Computed values

According to r²SCAN-D4//ωB97X-D3(BJ), the gas-phase dissociation OsMe4 → OsMe3 + CH3 (remark: not checked against measurements) has a 0 K bond dissociation energy of 2.89 eV. According to r²SCAN-D4/SMD//B3LYP-D4 with no outer waters and a literature proton hydration energy, the solution-phase equilibrium [Co(H3SiO4)(H2O)5]⁺ ⇄ [Co(H3SiO4)(OH)(H2O)4] + H⁺ (solvent: water) (ligand, in any protonation state: silicate) (remark: the same calculation in ωB97M-V/SMD missed its lab check; the method's mean absolute error on like measurements is 4.0 log units) has an acid ionization constant (pK_a) at 25 °C of 9.3. According to LAK on r²SCAN geometries, an O atom (bonded to 1 In, 1 Ga and 1 Zn; 3.60 Å from the defect) at an O vacancy holding one H (charge -1; as H on metal; the missing O was bonded to 1 In, 2 Ga and 1 Zn; nearest metals Zn at 1.8 Å, Ga at 2.2 Å, Ga at 2.4 Å, In at 2.5 Å and Ga at 2.9 Å) in amorphous InGaZnO4 (remark: such values missed their lab check; a learned potential made the glass; it may ionize in a larger cell; metals trap two of the electrons, and in HSE06 such forms are almost never as stable as charge +1; includes a lasting rearrangement of the glass) has a ¹⁷O quadrupole coupling constant (C_Q) of 5.51 MHz. At the r²SCAN+rVV10 level, a free-standing HfO2 slab (parent phase: monoclinic P21/c, orientation: (001), cation layers: 6) (with 1 HF taken up on each face per 26 Å² cell) (remark: not checked against measurements) shows a cation sublattice layer spacing L1–L2 (L1 at the surface, both faces averaged) of 2.614 angstrom, a cation sublattice layer spacing L2–L3 (L1 at the surface, both faces averaged) of 2.603 angstrom and a cation sublattice layer spacing L3–L4 (L1 at the surface, both faces averaged) of 2.605 angstrom. According to a mean-field microkinetic model on rev-vdW-DF2 (worse than guessing on published processes), Ir(CH2CHCH2)3 + O2 + H2 thermal ALD of Ir on an Ir(111) substrate, reactants dosed in the order listed (doses: 10 Pa for 2 s then 100 Pa for 10 s then 100 Pa for 10 s, with 5 s purges) (remark: this model missed its lab check; the precursor already loosens a ligand as it lands; the model has no sink for the precursor's carbon, so any that stays limits growth; no sign that the precursor is stable; the precursor may go on decomposing, so the real window may end far lower; the film may be impure; near this end, the outcome rests on a by-product's vapour pressure, which is very unsure) has an upper bound of the ALD temperature window, 50–400 °C scan of 325 °C. At the CCSD(T)//ωB97X-D3(BJ) level, the gas-phase dissociative electron attachment e⁻ + TiCl3(NH3) → TiCl3⁻ + NH3 (remark: not checked against measurements; some of this molecule's thresholds have a large triples correction) shows a thermochemical onset at 0 K of -0.66 eV. According to HSE06 on r²SCAN geometries (VASP), substitutional Se on the As sublattice at an anti-phase boundary on (110) in gallium arsenide (F-43m) (after sliding sideways from the ideal structure, charge +1, relative to its site in the bulk) (remark: not checked against measurements) has a segregation energy at a site with 1 arsenic and 3 gallium neighbours, 1.1 Å from the fault centre of 0.389 eV and a site energy ΔE for 4-fold Ga coordination, 3.0 Å from the central plane of the planar defect of -0.043 eV. At the HSE06 level, N on O's site next to interstitial Cu in alpha-quartz SiO2 (P3221) (charge +2, spin 1, about C1 symmetry, nucleus: O with 2 Si at 1.63 to 1.67 Å, 3.46 Å from the atom with the most spin) shows a ¹⁷O principal hyperfine coupling constant (smallest in magnitude) of -6.98 MHz, an intermediate-magnitude principal value of the ¹⁷O hyperfine tensor of -7.08 MHz, a ¹⁷O principal hyperfine coupling constant (largest in magnitude) of -13.8 MHz and a core correction A1c to the ¹⁷O Fermi-contact hyperfine coupling of 1.48 MHz. According to PBEsol ΔSCF on r²SCAN+rVV10 geometries, a Si atom (bonded to 2 F, and to 2 Si of the surface) of intact adsorbed SiF2 on clean Si(100)-p(2×2) surface with asymmetric dimers (coverage 0.85 per nm²) (remark: not checked against measurements) has a XPS chemical shift of Si 2p3/2 vs. Si bonded to 2 F in SiF2(g) of -3.76 eV. According to RPBE//r²SCAN+rVV10, the etch step *Al + *NH2 + HI(g) → *Al-I + NH3(g) (HI turning NH2 into NH3) on AlN(0001) face with θ_NH2 = 3/4 and θ_NH3 = 1/4 on the topmost Al sites (1.00 nm² cell) (remark: not checked against measurements; a better way to the gas may need less; other bonds change too; the polar slab has an unscreened field) has an E_des of the gaseous product of 0.90 eV. At the HSE06 on r²SCAN geometries level, an O atom (bonded to 2 Ga and 1 Zn at 1.83 to 1.98 Å) in amorphous In-Ga-Zn oxide (In:Ga:Zn = 2:3:1) (defect-free, quenched sample 2) (remark: such values missed their lab check; a learned potential made the glass) shows a ¹⁷O quadrupole coupling constant (C_Q) of 5.30 MHz. According to rev-vdW-DF2, EtOH adsorbed on bare CoSi2(111), ending in a Si-Co-Si trilayer (coverage 0.91 per nm², intact) has a shortest adsorbate–surface O–Si distance of 1.94 angstrom. At the r²SCAN level, Ir on In's site in bixbyite In2O3 (Ia-3) (in its lowest form at each charge) (remark: the supercell may bias an open shell's anisotropy; not checked against measurements) shows an algebraically smallest eigenvalue of Pij, the elastic dipole tensor, in the +2 charge state with EF at the valence-band edge (positive if the crystal expands) of -4.9 eV, a middle of the three eigenvalues of the elastic dipole P, charge state q = +2, Fermi level pinned at the VBM, P > 0 for expansion of -2.9 eV and a largest principal value of the elastic dipole tensor in charge state +2 with the Fermi level at the VBM (positive for lattice expansion) of -1.4 eV. At the HSE06 ΔSCF on r²SCAN geometries level, a hafnium-on-zinc substitution (HfZn) in wurtzite zinc oxide (charge +2, atom: Zn with 4 O at 1.93 to 2.09 Å, 3.3 Å from the defect) (remark: such values missed their lab check, which had only other elements) shows a Zn 2p binding energy shift with respect to the pristine bulk of 1.07 eV. At the HSE06 on r²SCAN geometries level, a Ga atom (bonded to 4 O; 3.44 Å from the defect) at an O vacancy (charge +2; the missing O was bonded to 1 In and 3 Zn; nearest metals Zn at 2.0 Å, Zn at 2.3 Å, In at 2.4 Å, Zn at 2.6 Å and Zn at 3.3 Å) in amorphous In-Ga-Zn oxide (In:Ga:Zn = 1:1:4) (remark: such values missed their lab check; a learned potential made the glass) shows a ⁷¹Ga quadrupolar coupling constant C_Q of -13.4 MHz. According to transition-state theory on rev-vdW-DF2//r²SCAN+rVV10, HfCl4 adsorbed on a full inhibitor layer of acetylacetone (enol) (bound by Hacac + OH* → C5H7O2* + H2O; 2.0 per nm²), less one molecule per cell, on amorphous TiO2 with 4.1 OH/nm² (1.46 nm² cell, gas at 10 Pa) (remark: not checked against measurements; a better pose may have been missed; one patch of a glass that a learned potential made; with estimated vibrations) has a log10(θ) at adsorption-desorption equilibrium for the intact molecule, 250 °C, reactions ignored of -1.0. According to r²SCAN, oxygen vacancy in amorphous In–Ga–Zn–O (In:Ga:Zn = 4:1:1) (174-atom sample no. 6, Fermi level at the conduction band minimum, against ½O2) (remark: a learned potential made the glass; not checked against measurements) has an E_f at the most stable site (q = +2) of 1.49 eV and an E_f at the most stable site (q = 0) of 2.45 eV. According to r²SCAN+rVV10, α-In2Se3-like monolayer In2S3 (at -4% biaxial strain, uniform polarization reversal at fixed lattice, starting with the fourfold metal below and sixfold above, s is the path length over all atoms) (remark: not checked against measurements) has an energy relative to the start at s = 2.12 Å of -130.7 meV per 5-atom cell and an energy relative to the start at s = 2.38 Å of -144.5 meV per 5-atom cell. According to optB88-vdW//rev-vdW-DF2, O3* → O2* + O* on Cp-precovered Ru(0001) (1.9 Cp/nm²) (1.59 nm² cell) (remark: the same calculation in rev-vdW-DF2 missed its lab check on clean surfaces' barriers; no saddle, as the path falls straight to the products; a reactant or product has no intact minimum) has an E_max of the proposed path vs. gas-phase reactant of -3.89 eV. According to PBEsol + defect scattering theory, a vacancy (VNb) in niobium (Im-3m) has a residual resistivity per atomic percent in the dilute limit of 4.96 μΩ cm per at.%. According to ωB97M-V/C-PCM//B3LYP-D4 with no outer waters, the reaction [Ni(C3H2O4)(H2O)4] + C3H2O4²⁻ ⇌ [Ni(C3H2O4)2(H2O)2]²⁻ + 2 H2O in aqueous solution (ligand, in any protonation state: malonate) (remark: the same calculation in ωB97M-V/SMD missed its lab check) has a log10 of the association constant at 25 °C of 13.7. According to harmonic transition-state theory on optB88-vdW//rev-vdW-DF2, SiHCl* dissociation to SiCl* + H* on the Ti5Si3(0001) surface exposing both Si and Ti (remark: the same calculation in rev-vdW-DF2 missed its lab check on barriers; the program warned about an electronic state; the barrier may be too low, as DFT didn't follow the whole path) has a log10 of the forward rate constant in s⁻¹ at 200 °C of 5.0, a log10 of the forward rate constant in s⁻¹ at 300 °C of 6.4, a log10 of the forward rate constant in s⁻¹ at 400 °C of 7.3 and a lg(k_rev/s⁻¹) at 300 °C, site-normalised, unit coverages of 1.5. At the HSE06 level, interstitial hydrogen close to the interface of m-HfO2(001) with amorphous SiO2 (0.5 Å into the amorphous SiO2 from interface 1, bonded to 1 O at charge +1, bonded to 2 Hf at charge -1) (remark: one site in one model; the H stays a proton, with its electrons on the stack's own atoms) shows a net magnetic moment (spin only) in charge state 0 of 1 μ_B, a nearest-neighbour distance of the H atom (H–O), q = 0 of 0.962 angstrom, an IAO-based partial atomic charge on H at total charge 0 of 0.41 e and a maximum on-site spin moment from Hirshfeld partitioning, on Hf, charge state 0 of 0.32 μ_B. According to ωB97M-V//ωB97X-D3(BJ), gaseous ReCl5⁺ (cation of: rhenium pentachloride) has a 2S+1 (ground state) of 2.